DFT results

C15 CaPd$_{2}$ (space group No. 227); PBE; density ρ: 7.25 g/cm³; energy above the lowest-energy combination of other phases: -105 meV atom⁻¹; energy of cohesion: 3.81 eV atom⁻¹; D(E$_{F}$): 0.66 per eV per atom
Cs$_{3}$VAs$_{2}$ (cesium vanadium arsenide) (space group No. 15); r2SCAN+rVV10; magnetic moment: 0.33 μB per atom